## bare Ru(0001), surface Ru atom (bonded to H and 9 Ru, and to S of the adsorbate; 0.1 Å above the adsorbate-free surface's top heavy atom) beside reacted HexSH (split into C6H13S (on Ru) and H (on Ru)), coverage 0.99 per nm²
r2SCAN on r2SCAN+rVV10 geometries results
remark: other products may be lower
Bader charge on Ru in the ground state: 0.12 e
Bader charge of Ru with the core hole (hole charge included): -0.19 e